Simulation summary

Crystal  Symmetry  Case  experiment  Method  Remark  Result
triclinic AlMnSb$_2$O$_6$  P1, #1  -  -  DFT (r2SCAN)  the magnetic order is undecided  magnetic moment per atom 0.4 μ_B/atom
monoclinic Ca$_2$SrBr$_6$  C2/m, #12  -  -  DFT (PBE)  -  V/N 39 Å3/atom
cubic Ni$_3$LaO$_4$  Pm$\bar{3}$n, #223  -  -  DFT (PBE)  -  crystal density 6.89 g/cm³; ΔE vs. competing phases 91 meV atom⁻¹; cohesive energy E$_c$ 5.37 eV/atom; DOS at the Fermi level 0.37 per eV per atom
rhombohedral Hf$_2$HgSrO$_6$  R32, #155  -  -  r2SCAN+rVV10  -  V/N 13 Å3/atom
triclinic BeY$_2$SrO$_5$  P$\bar{1}$, #2  -  -  DFT (r2SCAN)  -  crystal density 4.79 g/cm³; ΔE vs. competing phases 67 meV atom⁻¹; cohesive energy E$_c$ 6.53 eV/atom
hexagonal HfU$_2$  P6/mmm, #191  spin polarization neglected  -  DFT (r2SCAN)  -  shear modulus μ 102 GPa; Young's modulus of elasticity 237 GPa
AgLuS2  I41md  -  -  DFT (r2SCAN)  -  ΔE$_f$ -1.5 eV/atom
monoclinic Pb$_4$PdCs$_4$Te  C2/m, #12  -  -  r2SCAN+rVV10  -  ΔE$_f$ -0.6 eV/atom
rhombohedral Sn$_2$CuYLi$_4$  R3m, #160  -  -  DFT (r2SCAN)  -  shear modulus μ 31.5 GPa; Young's modulus of elasticity 78.4 GPa
orthorhombic Li$_4$GeO$_4$  Cmcm, #63  -  -  DD-RSH-CAM with spin-orbit coupling  -  theoretical electronic band gap 8.7 eV
tetragonal YbSrSb  I4/mmm, #139  -  -  DFT (r2SCAN)  -  V/N 34 Å3/atom
tetragonal NaKO  P4/nmm, #129  -  -  hybrid DFT (HSE06)  -  theoretical direct gap E$_g$^dir 3.85 eV; crystal density 2.63 g/cm³; ΔE vs. competing phases 10 meV atom⁻¹
KAcMo2O8  P-3m1  -  -  hybrid DFT (HSE06)  -  ΔE$_f$ -2.4 eV/atom
rhombohedral Ga$_2$Ni$_6$Ta$_3$  R$\bar{3}$m, #166  spin polarization neglected  -  DFT (r2SCAN)  -  ΔE$_f$ -0.3 eV/atom
Cs2NaMoF6  Fm-3m  -  -  DFT (r2SCAN)  -  V/N 17 Å3/atom
orthorhombic HfAg$_2$Tl$_2$Te$_4$  C222, #21  -  -  hybrid DFT (HSE06)  -  theoretical direct gap E$_g$^dir 1.95 eV
tetragonal Bi$_2$O$_3$  P4/nmm, #129  -  Bi2O3 (α (bismite), P21/c): density 9.371 g/cm³ (298 K, X-ray density); Bi2O3 (β, tetragonal, P-421c): band gap 2.58 eV  HSE06+D3  -  theoretical direct gap E$_g$^dir 1.51 eV; crystal density 9.68 g/cm³; ΔE vs. competing phases 118 meV atom⁻¹
trigonal Tb$_2$TeO$_6$  P312, #149  -  -  DFT (r2SCAN)  -  V/N 14 Å3/atom
cubic RhAgCs$_2$Cl$_6$  Fm$\bar{3}$m, #225  -  -  HSE06 with spin-orbit coupling  -  HSE06+SOC band gap 2.20 eV; spin splitting at the top of the valence band with the HSE06 hybrid functional 0.000 meV; Rashba spin-orbit coupling parameter at the top of the valence band in HSE06 0.00 eV Å; spin splitting at the bottom of the conduction band with the HSE06 hybrid functional 0.000 meV; HSE06 Rashba coefficient α$_R$ at the CBM 0.00 eV Å; valley splitting energy at the top of the valence band with the HSE06 hybrid functional 0.000 meV
orthorhombic CaLi$_3$F$_5$  Cmcm, #63  -  -  DFT (r2SCAN)  -  magnetic moment per atom 0.0 μ_B/atom
rhombohedral K$_2$PbC$_2$O$_6$  R$\bar{3}$m, #166  -  -  hybrid DFT (HSE06)  -  theoretical electronic band gap 4.6 eV
orthorhombic Ir$_2$GdB$_2$  Fddd, #70  -  -  DFT (PBE)  -  ΔE$_f$ -0.7 eV/atom
monoclinic PbAg$_2$O$_2$  C2/c, #15  -  -  r2SCAN+rVV10  -  shear modulus μ 17 GPa; Young's modulus of elasticity 47 GPa
CoCl2·2H2O  C2/m  -  -  DFT (r2SCAN)  -  ΔE$_f$ -1.0 eV/atom
hexagonal PbTh  P$\bar{6}$m2, #187  -  -  DFT (r2SCAN)  -  ΔE$_f$ -0.2 eV/atom
cubic AlNaCs$_2$F$_6$  Fm$\bar{3}$m, #225  -  -  r2SCAN+rVV10  -  crystal density 4.60 g/cm³; ΔE vs. competing phases 14 meV atom⁻¹
trigonal Br6Cs2LiSc  No. 164  -  -  DFT (r2SCAN)  -  ΔE$_f$ -2.0 eV/atom
NaSrAlF6  F-43m  -  -  DFT (PBE)  -  ΔE$_f$ -3.5 eV/atom
monoclinic ZnMg$_2$N$_2$  Cc, #9  -  -  hybrid DFT (HSE06)  -  theoretical electronic band gap 2.0 eV
orthorhombic AuNa$_2$KO$_2$  Pnnm, #58  -  -  DFT (PBE)  -  ΔE$_f$ -1.1 eV/atom
orthorhombic GaNaH$_4$  Cmcm, #63  -  -  DFT (r2SCAN)  -  crystal density 1.96 g/cm³; cohesive energy E$_c$ 2.37 eV/atom
orthorhombic VMnO$_3$  Cmcm, #63  transition: Curie  VMnO3 (VMnO3 II, orthorhombic distorted perovskite, Pnma): Curie-Weiss temperature -250 K (Curie-Weiss fit above 100 K)  r2SCAN+U fit to orders  -  θ$_{CW}$ (fit to energies of magnetic configurations) 20 K; magnon band width W$_{mag}$ (fit to spin configurations) 132 meV; spin-wave stiffness D from energy mapping 29 meV Å²